DFT results

* ZrTiSe4 (No. 10): LDA (remark: doubtful: it includes the strain energy of another functional's geometry) energy of formation -1.2 eV/atom
* Al2InGa3Sb6 (No. 8), neutral antisite antimony on the gallium sublattice (site 2 of 2), calculated in a cell of 36 atoms: r2SCAN+D4 calculated gap between filled and empty levels 0.000 eV
* potassium triselenide (K2Se3) (No. 36), (110) surface plane, 17.9 Å thick layer: WC electron affinity 3.5 eV
* Na3Cl2I (No. 164), (11-20) surface plane, 8.5 Å thick layer: vdW-DF2 electron affinity 2.5 eV